Calculated properties

1. NpSr2Rb3Se6 (C2/m, #12): HSE06 hybrid DFT calculated band gap 1.32 eV
2. Sr3Si5 (Fdd2, #43): HSE06 hybrid DFT calculated band gap 0.00 eV
3. MnPbCl4 (I4_1/amd, #141): HSE06 hybrid DFT calculated band gap 4.40 eV
4. YCe2LaN4 (P2/m, #10): HSE06 hybrid DFT calculated band gap 0.00 eV
5. Sn4Zn3PtBa2 (P-4m2, #115): r2SCAN meta-GGA calculated band gap 0.00 eV
6. Ag5Br8 (C2/m, #12): r2SCAN+rVV10 calculated band gap 0.00 eV
7. AgCuSnTe3 (P21/m): HSE06 hybrid DFT calculated band gap 0.00 eV
8. ULi6KO6 (R-3m, #166): HSE06 hybrid DFT calculated band gap 4.12 eV
9. cerium hexaboride (CeB6) (Pm-3m, #221): r2SCAN meta-GGA calculated band gap 0.00 eV
10. K3NaTc2O8 (C2/m): HSE06 hybrid DFT calculated band gap 1.57 eV
11. GaLiSeS (Cc, #9): HSE06 hybrid DFT calculated band gap 3.62 eV
12. HfRh6Si4 (P-6m2): r2SCAN meta-GGA calculated band gap 0.00 eV
13. Rh2FeO6 (P-31m, #162): HSE06 hybrid DFT calculated band gap 0.00 eV
14. SnNiTmLi (F-43m, #216): r2SCAN meta-GGA (remark: 4f levels left out) calculated band gap 0.52 eV
15. Os3BaCs2O12 (R-3m, #166): HSE06 hybrid DFT calculated band gap 0.00 eV
16. MoCr3Na3O8 (C2/m, #12): HSE06 hybrid DFT calculated band gap 1.64 eV